Computed values

Within r2SCAN+rVV10, Rb<sub>3</sub>AuS<sub>2</sub> (rubidium gold sulfide) (R-3c, rhombohedral) is found to have an electron density of states mass of 0.62 m_e, an effective density of conduction states at 300 K of 1.2e+19 per cm³, a distance to the next conduction band of 0.78 eV, a hole mass of 7.8 m_e, a hole density of states mass of 10 m_e and an effective density of valence states at 300 K of 8e+20 per cm³.

Within r2SCAN+rVV10, TlFeSe2 (C2/m) is found to have an electron density of states mass of 4.1 m_e, an effective density of conduction states at 300 K of 2.1e+20 per cm³, a distance to the next conduction band of its spin of 0.00 eV, a hole mass of 1.2 m_e, a hole density of states mass of 2.2 m_e and an effective density of valence states at 300 K of 8.1e+19 per cm³.

ZrAl2B28 (P1) was studied in DFT (r2SCAN), where its electron density of states mass equals 1.4 m_e, its effective density of conduction states at 300 K equals 4.3e+19 per cm³, its distance to the next conduction band equals 0.53 eV, its hole mass equals 1.2 m_e, its hole density of states mass equals 1.5 m_e and its effective density of valence states at 300 K equals 4.6e+19 per cm³.

Within r2SCAN+U, Ca<sub>3</sub>Co<sub>4</sub>O<sub>9</sub> (calcium cobalt oxide) (P1, triclinic) is found to have an electron density of states mass of 7.6 m_e, an effective density of conduction states at 300 K of 5.3e+20 per cm³, a distance to the next conduction band of its spin of 0.01 eV, a distance to the conduction bottom of the other spin of 0.07 eV, a hole mass of 25 m_e and a hole density of states mass of 11 m_e.